Calculated properties

rutile magnesium fluoride (space group P42/mnm) | vdW-DF3-opt2 | lattice constant a: 4.649 Å | lattice constant c: 3.069 Å [measured: a = 4.621 Å (tetragonal)]